formula & space group & case & experimental value & theory & remark & energy of formation [eV/atom] \\
\hline
Ge$_{5}$S$_{5}$SeSn & P3m1 & - & - & DFT (r2SCAN) & doubtful: it includes the strain energy of another functional's geometry & -0.21 \\
Ga$_{2}$V & P6$_{2}$22 & - & - & DFT (LDA) & doubtful: it includes the strain energy of another functional's geometry & -0.04 \\
Ru2Si & Fm-3m & - & - & AM05 & doubtful: it includes the strain energy of another functional's geometry & -0.09 \\
AlC$_{2}$GeNb$_{4}$ & P$\bar{6}$m2 & - & - & DFT (LDA) & doubtful: it includes the strain energy of another functional's geometry & -0.59 \\
CaCdO$_{6}$WZn & R3 & - & - & SCAN & doubtful: it includes the strain energy of another functional's geometry & -2.22 \\
In2Al5As4Sb3 & R3m & - & - & DFT-PBEsol & - & -0.21 \\
Br$_{4}$I$_{2}$NbRb$_{2}$ & I4/mmm & - & - & DFT (r2SCAN) & - & -1.49 \\
MgMnNb$_{6}$ & Pm$\bar{3}$ & - & - & hybrid DFT (HSE06) & - & 0.38 \\
BaLiPt & P4/nmm & - & - & BLYP & - & -0.85 \\
Bi$_{2}$Ga$_{3}$P & P4/mmm & - & - & hybrid DFT (HSE06) & - & 0.20 \\
Au$_{4}$Cu$_{3}$Li & I4/mmm & - & - & hybrid DFT (HSE06) & - & -0.20 \\
AgAl$_{4}$Ni & P3m1 & - & - & DFT-PBEsol & - & -0.17 \\
AsBeP & Pna2$_{1}$ & - & - & hybrid DFT (HSE06) & - & -0.31 \\
CoFe & R$\bar{3}$m & - & - & mBEEF & doubtful: it includes the strain energy of another functional's geometry & -0.03 \\
åkermanite (Ca$_{2}$MgO$_{7}$Si$_{2}$) & - & - & formation enthalpy -3877.2 kJ/mol (akermanite, 298 K) & DFT (LDA) & doubtful: it includes the strain energy of another functional's geometry & -3.25 \\
PbPu & Cmmm & - & - & MACE-MPA-0 (machine-learned potential) & - & -0.28 \\
MnNb$_{2}$Pt$_{9}$ & P4/mmm & - & - & DFT-PBEsol & - & -0.55 \\
Cu$_{2}$GeY$_{2}$ & Cmmm & - & - & BLYP & doubtful: it includes the strain energy of another functional's geometry & -0.46 \\
Sc$_{6}$TaZr & Pmm2 & - & - & SOGGA11 & doubtful: it includes the strain energy of another functional's geometry & 0.08 \\
Cu2AuInTiSe4 & P-42m & - & - & PET-OMat-S (machine-learned potential) & - & -0.43 \\
AlCo$_{2}$Ge & Fm$\bar{3}$m & - & - & DFT (r2SCAN) & - & -0.31 \\
YIn2BiTe4 & P2/m & - & - & DFT (r2SCAN) & - & -0.72 \\
AlBaLaO$_{4}$ & Imma & - & - & vdW-DF-C09 & doubtful: it includes the strain energy of another functional's geometry & -3.17 \\
Pb$_{3}$S$_{3}$SeZn & R3m & - & - & DFT (r2SCAN) & - & -0.60 \\
Cr$_{5}$Pb & Cmmm & - & - & SCAN & doubtful: it includes the strain energy of another functional's geometry & 0.45 \\
GaSF & Amm2 & - & - & RPA@r2SCAN & - & -1.46 \\
Au$_{2}$Ni & Cmmm & - & - & DFT (r2SCAN) & - & 0.12 \\
S$_{2}$Sb$_{2}$Se & R$\bar{3}$m & - & - & HSE06+D3(BJ) & - & -0.27 \\
CoSn$_{2}$ & I4/mcm & - & - & DFT (r2SCAN) & - & 0.10 \\
C$_{10}$H$_{6}$Cl$_{6}$N$_{2}$O$_{2}$ & P$\bar{1}$ & - & - & DFT (LDA) & doubtful: it includes the strain energy of another functional's geometry & -0.35 \\
Cl$_{6}$HgMnNa$_{2}$ & R3 & ferromagnetic order & - & DFT-PBEsol & - & -1.23 \\
CaCdLa & I4mm & - & - & DFT-PBEsol & - & -0.19 \\